DFT results

## Al–Sc co-doped polar o-phase HfO2 (Pca2_1) with Al on 3.12% and Sc on 3.12% of cation sites, compensated by vacancies on 1.56% of O sites, at zero stress, single quasirandom Hf30AlScO63 supercell without domain walls, tensor axes: 1 long axis, 3 along P (P = 0 in fluorite)
r2SCAN+rVV10 results
remark: not checked against measurements
33 component of the piezoelectric strain tensor d: -2.8 pm/V
31 component of the piezoelectric strain tensor d: -2.2 pm/V
32 component of the piezoelectric strain tensor d: -1.5 pm/V
15 component of the piezoelectric strain tensor d: -1.7 pm/V
24 component of the piezoelectric strain tensor d: 6.2 pm/V
piezoelectric strain coefficient d33,f of a laterally clamped film, along c: -3.96 pm/V

## AlN(10-10) with coadsorbed NH2 and H, one on each first-layer Al and N atom, respectively, surface N atom (bonded to 2 H and Al, and to In of the adsorbate; accepting an H bond from N, donating 2 H bonds to N; 0.1 Å above the adsorbate-free surface's top heavy atom) beside intact adsorbed InMe3, adsorption density 1.08 nm⁻²
r2SCAN ΔSCF on r2SCAN+rVV10 geometries results
remark: its lab check passed, but had no case like this
N 1s BE (vs. E_vac of the adsorbate-free surface, one-point calibration to experiment): 402.34 eV
N 1s core-level shift with respect to the substrate line: 1.47 eV
initial-state N 1s chemical shift referenced to the substrate signal: 0.71 eV
screening component of the substrate-referenced nitrogen 1s binding-energy shift: 0.76 eV

## (Sc + Cl)-doped rutile TiO2 (16-f.u. cell, 1 Ti replaced with Sc, 1 O replaced with Cl), lowest in energy of the arrangements tried, relaxed to σij = 0, Cm space group, indexed on the ideal rutile cell with a ≤ b
PBEsol on r2SCAN+rVV10 geometries results
remark: not checked against measurements; the rutile cell can't hold a distortion that may lower it
average a-axis dynamical effective charge of titanium: 5.72 e
⟨Z*bb⟩ of Ti: 5.72 e
average c-axis Born charge of titanium: 7.14 e
average a-axis dynamical effective charge of scandium: 4.23 e
⟨Z*bb⟩ of Sc: 4.23 e
average c-axis Born charge of scandium: 5.35 e

## CH2CHCH* → CHCHCH* + H* on δ-Ni2Si(100) (b < a < c), Ni-terminated, 15.3 Si nm⁻² precoverage, lateral cell area: 1.05 nm²
rev-vdW-DF2 results
remark: this method missed its lab check on clean surfaces' barriers; the surface itself rearranges
forward activation barrier from the adsorbed reactant: 1.63 eV

## cubic yttrium(III) oxide, nitrogen–germanium defect pair (N_O–Ge_Y), charge +1, spin 1/2, on the Y site with 6 O at a mean 2.28 Å, about C1 symmetry, nucleus: O with 4 Y at 2.19 to 2.31 Å, 4.69 Å from the atom with the most spin
r2SCAN on HSE06 geometries results
remark: in a test radical the isotropic part was over 25% off the all-electron value
¹⁷O Fermi contact term: -3.52 MHz
¹⁷O dipolar hyperfine coupling T (A∥ = a_iso + 2T): -1.52 MHz

## clean Co(0001), intact adsorbed NH3, adsorption density 1.19 nm⁻²
r2SCAN on r2SCAN+rVV10 geometries results
work function with the adsorbate present: 3.97 eV

## α-cristobalite SiO2(101) with an F coverage of 4.9 nm⁻², etch step (*O)SiF3 + Cl(g) → *O• + SiClF3(g) (Cl• breaking the last Si-O back bond, from the Si side; once the site has reacted with 2 HF), A = 1.63 nm² per surface cell
r2SCAN+rVV10 results
remark: without the halogen atom's spin-orbit coupling
ΔZPE of the transition state relative to the separated reactants: -0.03 eV
zero-point energy contribution to the adsorption energy prior to reaction: 0.02 eV
zero-point energy correction to the reaction energy, from separated reactants to separated products: -0.04 eV

## (1-102) face of alpha-phase Al2O3, hydroxylated to 4.1 terminally bound and 4.1 bridge-bonded OH per nm², Cl atom (bonded to Al of the surface; accepting an H bond from O) of reacted HCl (split into Cl (on Al) and H (on O)), adsorption density 0.82 nm⁻²
HSE06 ΔSCF on r2SCAN+rVV10 geometries results
remark: not checked against measurements; other products may be lower
Cl 2p3/2 binding energy minus that of Cl bonded to H in gaseous HCl: -3.96 eV

## amorphous In-Ga oxide (In:Ga = 1:2), Ga atom (neighbours O at 1.86, 1.88 and 1.94 Å; H at 1.54 Å; nearest metal Ga at 3.12 Å; 1.54 Å from the defect) at interstitial H (charge -1; as H on metal; nearest metals Ga at 1.5 Å, Ga at 2.5 Å, Ga at 3.0 Å, Ga at 3.1 Å and Ga at 3.3 Å)
r2SCAN results
remark: not checked against measurements; a learned potential made the glass; usually not the lowest form at this charge; without the cell's charged background, about 0.2 eV higher per unit of positive charge; with the core hole its sign may differ
Ga 1s binding energy shift in the initial-state approximation, relative to the Ga mean in the pristine film: -0.22 eV
initial-state chemical shift of the Ga 1s XPS binding energy from the same atom's defect-free value: -0.12 eV

## rutile titania [P4_2/mnm], rhodium on the titanium site, total magnetic moment 1 μB for q = 0 and 0 μB for q = -1
HSE06 + one-dimensional multiphonon theory results
remark: depends on the cell's size; the host also self-traps holes; other routes probably dominate; such values missed their lab check badly, and real capture can be far faster
hole capture cross section by direct multiphonon emission at 300 K for the defect in charge state -1: 2.2e-15 cm²
hole capture cross section by direct multiphonon emission at 150 K for the defect in charge state -1: 2.3e-15 cm²
hole capture cross section by direct multiphonon emission at 450 K for the defect in charge state -1: 2.6e-15 cm²
hole capture coefficient Cp at 300 K by direct multiphonon capture, initial charge state -1: 1.6e-08 cm³/s
activation energy of the hole capture cross section near 300 K for charge state -1: 0.01 eV

## non-crystalline InGaZnO4, reaction Ga-O + NH3 → Ga-NH2 + H-O of one molecule with one Ga-O bond, minimum encountered when sampling such bonds
PBE0-D3(BJ) on r2SCAN+rVV10 geometries results
remark: the same calculation in r2SCAN+rVV10 missed its lab check on reaction energies; a learned potential made the glass; the search is unsure in glasses with a metal; the attacked bond doesn't fully break; includes a lasting rearrangement of the glass
product-state energy with the free molecule plus empty glass as the zero of energy (negative = more stable): -0.31 eV

## monoclinic ZrO2 [P21/c], Ti on Zr's site next to a vacancy of O, charge -1, spin 1/2, on the O site with 3 Zr at a mean 2.09 Å, about C1 symmetry, nucleus: Ti with 6 O at 2.04 to 2.40 Å, part of the defect and with the most spin
HSE06 results
spin-up minus spin-down electron count in the atom's Voronoi cell: 1.089 electrons
spin-up minus spin-down s occupation in the atom's PAW sphere: 0.012 electrons
p-orbital spin population in the atom's PAW sphere: 0.011 electrons
d-orbital spin population in the atom's PAW sphere: 0.978 electrons

## amorphous In-Ga-Zn oxide (In:Ga:Zn = 5:1:3), O atom (bonded to 1 In, 1 Ga and 2 Zn at 1.93 to 2.27 Å), defect-free, quenched sample 5
HSE06 on r2SCAN geometries results
remark: such values missed their lab check; a learned potential made the glass
¹⁷O NMR quadrupolar coupling parameter C_Q: 2.25 MHz

## β-silicon nitride, hydrogen–silicon defect pair (H_i–Si_N), N sublattice position coordinated by 3 Si atoms, mean separation 1.74 Å, total spin magnetization 0 μB (charge state +2), 1 μB (charge state +1), metastable state of the +2 defect
HSE06 + one-dimensional multiphonon theory results
remark: one charge is never the lowest (negative U); the pair isn't bound at some charges; such values missed their lab check badly, and real capture can be far faster
hole capture cross section by direct multiphonon emission at 300 K for the defect in charge state +1: 2.4e-18 cm²
hole capture cross section by direct multiphonon emission at 150 K for the defect in charge state +1: 1.9e-19 cm²
hole capture cross section by direct multiphonon emission at 450 K for the defect in charge state +1: 7.4e-18 cm²
hole capture coefficient Cp at 300 K by direct multiphonon capture, initial charge state +1: 2.8e-11 cm³/s
activation energy of the hole capture cross section near 300 K for charge state +1: 0.08 eV

## interstitial N near the interface of SiO2 on Si3N4, 5.9 Å into the amorphous Si3N4 from interface 1, bonded to 3 Si at charge +1, bonded to 3 Si at charge -1
HISS results
remark: one site in one model; the defect moves or rebonds away from this site; the same calculation in HSE06 missed its lab check
Hubbard U of the defect level, U_eff, with q = 0 as the middle charge state: 0.75 eV

## splitting of surface-bound HI into hydrogen and iodine adatoms on the (111) face of rhodium already carrying 3.0 CH2CHCH2 per square nanometer, lateral cell area: 1.01 nm²
harmonic transition-state theory on RPBE//rev-vdW-DF2 results
remark: the saddle is mainly another motion than the bond's breaking
log10 of the reverse reaction rate per site in s⁻¹ at unit coverages and 300 °C: -1.9